Calculated properties

We ran rVV10 on Ge3Si7 (Imm2) (-1.5% (001) biaxial strain) and found that its mean electron mass is 0.25 electron masses. We ran SevenNet-0 (machine-learned potential) on Ba2Hf2O5S (I4/mmm) and found that its elastic constant C44 is 63.71 GPa, its Poisson's ratio (Hill average) is 0.263, its longitudinal speed of sound in a polycrystal is 5.767 km/s, its transverse speed of sound in a polycrystal is 3.270 km/s and its elastic Debye temperature is 425.7 K. When TiGe (F-43m) is calculated with PBE (remark: without LO-TO splitting), the top optical phonon is 243 cm⁻¹. When Fe7Co5Ni2 (Cmmm) is calculated with MEAM (force field), the volume is 11.6 Å³ per atom. We ran PBE on 4H-SiC (P63mc) (at 15 GPa) and found that its lattice constant a is 3.031 Å, its lattice constant c is 9.918 Å, its density is 3.376 g/cm³, its mean distance to the nearest neighbour is 1.855 Å, its shortest distance from Si to its first shell of neighbours is 1.854 Å and its longest distance from Si to its first shell of neighbours is 1.865 Å. In experiments on SiC (4H, P63mc) at ambient pressure, a = 3.08 Å (may contain about 1 at% Al, X-ray diffraction) and the density is 3.16 g/cm³. When InAl3 (Cmmm) is calculated with PBEsol, the density of states within about 0.2 eV of the Fermi level is 0.401 states/eV per atom, the mean Fermi velocity is 11.45 10⁵ m/s, the shear modulus (Hill average) is 17.05 GPa, the Young's modulus (Hill average) is 47.07 GPa, the Poisson's ratio (Hill average) is 0.380 and the longitudinal speed of sound in a polycrystal is 4.505 km/s. We ran PET-MAD-S 1.6 (machine-learned potential) on Ge3Si3N8 (Imm2) (-1.5% (001) biaxial strain) and found that its energy relative to the unstrained cell is 6.603 meV/atom and its mean in-plane stress, positive in tension is -8.023 GPa. We ran PET-MAD-S 1.6 (machine-learned potential) on Ni2AgSn (Fm-3m) (-1.5% uniaxial strain along [111]) and found that its volume is 14.4 Å³ per atom. When Y2ScInN4 (P2/m) is calculated with r2SCAN, the calculated smallest direct gap is 1.199 eV. When In2Al3P2As3 (Cm) (uniaxially strained by +1.6% along [001]) is calculated with PBE, the energy relative to the unstrained cell is 2.184 meV/atom and the uniaxial stress, positive in tension is 1.794 GPa. When PbSc2TiO6 (R32) is calculated with PBE+U, the mean electron mass is 1.82 electron masses. We ran PBEsol on Al2Sc2InGa2N7 (Imm2) and found that its hole mass (harmonic mean over directions) is 0.481 m_e. We ran PBE+D3(BJ) on Ti2Se3Te (P3m1) and found that its energy of formation is -0.89 eV per atom. We ran r2SCAN on Hf3TiO8 (P-43m) and found that its volume is 10.6 Å³ per atom. We ran PBE+D3(BJ) on Pb2BrI3 (P3m1) and found that its calculated band gap is 2.21 eV. We ran PBE+D2 on rock-salt GeSe (Fm-3m) (remark: doubtful: it includes the strain energy of another functional's geometry) and found that its energy of formation is -0.24 eV per atom. When GeSe (Pnma) is measured, the formation enthalpy is -50.3 kJ/mol (298.15 K).